First-principles data

CrFe8 [I4/mmm] | DFT (r2SCAN) | volume 11.8 Å³ per atom